Simulation summary

Within DFT-PBEsol, Y3InSc4Te4 (space group I4mm) (remark: doubtful: the cell and its end members may not have kept one structure) is found to have an energy of mixing from YScTe and InScTe in the P4/nmm structure of 49.23 meV/atom.